DFT results

crystal; system; theory; remark; result
GB diffusion of Ge in the Σ5 (210)[001] symmetric tilt GB of fcc Rh; -; PBEsol; the same calculation in r2SCAN missed its lab check; "migration barrier of the pair of substitutional Ge and a vacancy on Rh sites (along [001]) 1.13 eV; migration barrier of the pair of substitutional Ge and a vacancy on Rh sites (along [1-20]) 1.68 eV; migration barrier of the Ge interstitial or interstitialcy (along [001]) 1.23 eV"
trisilylamine adsorbed on bare bixbyite In2O3(111); coverage 0.56 per nm², intact; ωB97M-V//r2SCAN+rVV10; "not checked against measurements; at best metastable, as a reacted form is lower in r2SCAN+rVV10"; adsorption energy (negative if bound) -1.47 eV